{"compound": "PtPd2NiSi2Ge2", "space_group": "Pm", "method": "DFT-PBEsol", "mean nearest-neighbour (NN) distance of germanium for a coordination number of 6 [Å]": 2.500, "mean nearest-neighbour (NN) distance of silicon for a coordination number of 6 [Å]": 2.498}
{"compound": "Mg6CdZnO8", "space_group": "P4/mmm", "system": "As substituting for O (next to 6 Mg), 1 in 16", "method": "SevenNet-0+D3(BJ) (machine-learned potential)", "substitution energy E_sub [eV]": 7.20}
{"compound": "titanium niobium nitride Ti4NbN5", "space_group": "C2/m", "system": "neutral interstitial B, 30-atom supercell", "method": "DFT (LDA)", "average DOS within approximately ±0.4 eV of the Fermi level [states/eV per atom]": 0.396}
{"compound": "NaNCO", "space_group": "R3m", "system": "Hg on the Na site, substituted fraction x = 1/8", "method": "DFT-PBE", "calculated widest DOS gap near the Fermi level E_F [eV]": 2.082, "calculated energy gap between occupied and unoccupied states [eV]": 0.085}
{"compound": "Al-Cu compound AlCu", "space_group": "P21/m", "system": "(010)-oriented surface, 4.1 Å thin film", "method": "DFT-PBEsol", "surface energy γ [J/m^2]": 1.55}
{"compound": "SnGeSi10", "space_group": "Pm", "method": "DFT-HSE06", "remark": "doubtful: it includes the strain energy of another functional's geometry", "excess enthalpy over a mechanical mixture of P21/m GeSi5 and P21/m SnSi5 [meV/atom]": 5.225}
{"compound": "Ni-Sn compound Ni3Sn", "space_group": "Pmmn", "system": "(100)-oriented surface, 8.4 Å thin film", "method": "DFT-r2SCAN", "remark": "doubtful", "average DOS within approximately ±0.2 eV of the Fermi level [states/eV per atom]": 0.934}
{"compound": "Ga2BSbAs2(11-20) slab", "space_group": "P3m1", "system": "7.8 Å thin film", "method": "DFT-PBEsol", "electron affinity (EA) [eV]": 4.26}
{"compound": "ScNbP2Br2", "space_group": "Pm", "method": "HSE03", "calculated E_gap [eV]": 1.02}
{"compound": "K-Mg-Bi compound KMgBi", "system": "(100) film, thickness ≈ 7 Å, indices referred to the ordered cell", "method": "DFT-PBEsol", "lattice constant a [Å]": 4.870, "b [Å]": 8.349, "mean nearest-neighbor separation [Å]": 3.114, "thickness between the outermost atoms [Å]": 5.193}
{"compound": "Zn-Ag compound ZnAg3", "space_group": "P63/mmc", "method": "vdW-DF-C09", "volume per atom [A^3/atom]": 15.9}
{"compound": "titanium niobium silicide TiNbSi4", "space_group": "Pmma", "system": "(100)-oriented surface, 7.1 Å thin film", "method": "DFT-PBEsol", "surface energy γ [J/m^2]": 1.73}
{"compound": "lanthanum iron phosphide LaFe2P2", "space_group": "I4/mmm", "system": "(101)-oriented surface, 3.6 Å thin film", "method": "PET-OMat-S (machine-learned potential)", "surface energy γ [J/m^2]": 1.47}
{"compound": "rhombohedral graphite (C)", "system": "sheet, 3-layer slab", "method": "LDA (VWN)", "remark": "doubtful: it includes the strain energy of another functional's geometry", "cleavage energy [J/m^2]": 0.17}
{"compound": "CoSbS", "space_group": "P213", "system": "neutral Sb vacancy, 24-atom cell, from the pure elements", "method": "DFT-PBEsol", "E_form [eV]": 2.91}
{"compound": "tungsten molybdenum nitride WMoN", "space_group": "P2/m", "system": "(110)-oriented surface, 9.9 Å thin film", "method": "DFT-PBE", "mean nearest-neighbor separation [Å]": 2.107, "film thickness t from the outermost nuclear positions [Å]": 8.122, "closest atom–atom distance [Å]": 2.052}
{"compound": "Mo-Rh compound MoRh", "space_group": "R-3m", "system": "-1% biaxial strain in the (0001) plane ({111} of the parent cubic lattice)", "method": "DFT-PBEsol", "average DOS within approximately ±0.4 eV of the Fermi level [states/eV per atom]": 0.952}
{"compound": "α-SnO", "method": "MACE-MPA-0 (machine-learned potential)", "remark": "doubtful: it includes the strain energy of another functional's geometry", "formation energy per atom [eV atom⁻¹]": -1.40, "observed": "formation enthalpy -280.71 kJ/mol, or -1.4547 eV/atom (romarchite)"}
{"compound": "TaNb2N3", "space_group": "Cm", "system": "(010) surface, 8.8 Å film", "method": "DFT-PBE", "remark": "doubtful: it includes the strain energy of another functional's geometry", "surface energy γ [J/m^2]": 3.04}
{"compound": "B20 PtAl(001) slab", "system": "9.7 Å thin film", "method": "SevenNet-0 (machine-learned potential)", "surface energy γ [J/m^2]": 0.99}
{"compound": "SnSiO4", "space_group": "C2", "method": "MACE-MPA-0 (machine-learned potential)", "lowest ω_opt(Γ) (< 0 if imaginary) [cm^-1]": 74.17}
{"compound": "Na2CdPb", "space_group": "F-43m", "system": "(110) surface, 10.6 Å film", "method": "DFT-PBE", "work function φ [eV]": 3.04}
{"compound": "Bi2InSbS2Te4", "space_group": "Pm", "system": "sheet, 3 layers", "method": "DFT (LDA)", "remark": "doubtful", "electron affinity (EA) [eV]": 4.65}
{"compound": "HfWCGe", "space_group": "R3m", "system": "N on the C site, substituted fraction x = 1/7", "method": "DFT-r2SCAN", "average DOS within approximately ±0.4 eV of the Fermi level [states/eV per atom]": 0.339}
{"compound": "Au-Ag-In compound Au3AgIn", "space_group": "P3m1", "system": "(11-20)-oriented surface, 4.6 Å thin film", "method": "DFT-r2SCAN", "remark": "doubtful", "average DOS within approximately ±0.2 eV of the Fermi level [states/eV per atom]": 0.261}
{"compound": "indium aluminum oxide InAlO3", "space_group": "R3c", "method": "DFT-HSE06", "calculated E_gap [eV]": 3.89}
{"compound": "cesium silver gallium chloride Cs2AgGaCl6", "space_group": "P-3m1", "method": "PBE+D3(BJ)", "remark": "doubtful: it includes the strain energy of another functional's geometry", "formation energy per atom [eV atom⁻¹]": -1.47}
{"compound": "Ti2CN", "space_group": "P4/mmm", "system": "W on the Ti site (next to 4 C and 2 N), substituted fraction x = 1/16", "method": "DFT-PBE", "substitution energy E_sub [eV]": 2.14}
{"compound": "rock-salt TiC", "space_group": "Fm-3m", "system": "(001) surface, 10.7 Å film", "method": "DFT-r2SCAN", "mean nearest-neighbor separation [Å]": 2.128, "film thickness t from the outermost nuclear positions [Å]": 8.724, "closest atom–atom distance [Å]": 2.082}
{"compound": "As4P3Br3", "space_group": "Cm", "method": "PET-MAD-S 1.6+D3(BJ) (machine-learned potential)", "arithmetic mean of the Voigt and Reuss shear moduli [GPa]": 10.01, "aggregate Young's modulus Y (VRH) [GPa]": 25.72}
{"compound": "MgCu2ZrC2", "space_group": "P4/mmm", "system": "neutral Cu vacancy, 24-atom cell, from the pure elements", "method": "DFT-PBE", "E_form [eV]": 1.73}
{"compound": "tantalum niobium tungsten carbide TaNb2W3C5", "space_group": "Cm", "method": "DFT (LDA)", "remark": "doubtful: it includes the strain energy of another functional's geometry", "formation energy per atom [eV atom⁻¹]": -0.31}